{"formula": "non-crystalline InGaZnO4 formed by cooling at 3 kelvin per picosecond", "case": "O atom (bonded to 2 In and 2 Ga; 3.29 Å from the defect) at an O vacancy (charge 0; the missing O was bonded to 1 In, 1 Ga and 1 Zn; nearest metals Ga at 1.5 Å, Zn at 1.8 Å, In at 1.8 Å, In at 3.4 Å and Zn at 3.4 Å)", "xc": "HSE06 on r2SCAN geometries", "remark": "such values missed their lab check; a learned potential made the glass; the sign means little, as η is near 1", "quadrupole coupling C_Q of ¹⁷O [MHz]": 2.83}